Computed values

SnSi₅N₈ (Pm, No. 6), +4.5% [010]/[001] shear strain
functional: DD-RSH-CAM
remark: doubtful: differences from other cells or methods may come from unequal k-meshes, smearings or other settings
energy at which optical absorption first reaches 10 per micrometre: 6.448 eV

GaBi₂SbTe₆ (Pm, No. 6)
functional: DFT (LDA)
remark: doubtful: it includes the strain energy of another functional's geometry
ΔHf: -0.14 eV atom⁻¹

InGaZnO4 (R3m), -1.5% biaxial strain in the (11-20) plane
functional: GAM
CBM effective mass: 0.20 m_e
expt.: unstrained InGaZnO4 (amorphous): electron mass = 0.34 m_e

Mn4S3Se (P3m1)
functional: DFT-r2SCAN
remark: doubtful: it includes the strain energy of another functional's geometry
ΔHf: -0.99 eV atom⁻¹

CdHgZn2Te4 (Pm), -2.4% biaxial strain in the (001) plane
functional: DFT-PBEsol
cell volume per atom: 30.3 Å³/atom

Ga₅Ru₂Ba (Immm, No. 71)
functional: vdW-DF2
remark: doubtful: it includes the strain energy of another functional's geometry
ΔHf: -0.22 eV atom⁻¹

MgAg2HfSe4 (I-4)
functional: BEEF-vdW
lowest zone-center optical phonon frequency (negative if imaginary): 24.98 cm^-1

AlGa₇S₈ (P3m1, No. 156), biaxial ε∥ = +2%, (0001) plane
functional: mBJ
orientationally averaged effective hole mass (harmonic average): 1.105 m_e

Sn₃SiS₄Se₄ (P2/m, No. 10), biaxial ε∥ = -0.75%, (100) plane
functional: PBE0
calculated energy band gap: 2.03 eV

In₅Ag₃ (Pmmm, No. 47)
functional: AM05
ΔHf: 0.02 eV atom⁻¹

monoclinic TaLaO₄
functional: WC
remark: doubtful: it includes the strain energy of another functional's geometry
ΔHf: -3.37 eV atom⁻¹

cubic perovskite NbBaO₃, biaxial ε∥ = -0.5%, (111) plane
functional: PBEsol+DMFT
calculated energy band gap: 0.00 eV